First-principles data

formula & symmetry & system & method & remark & Seebeck coefficient at 300 K (doping 1e+18 per cm³) [μV/K] & Seebeck coefficient at 300 K (doping 1e+19 per cm³) [μV/K] & Seebeck coefficient at 300 K (doping 1e+20 per cm³) [μV/K] & Seebeck coefficient at 300 K (doping 1e+21 per cm³) [μV/K] \\
\hline
monoclinic sodium indium tungstate & #13 & conduction electrons & HSE06 + spin-orbit coupling & The electrons are so heavy that they may hop rather than move in bands, which the calculation assumes & -771 & -572 & -374 & -173 \\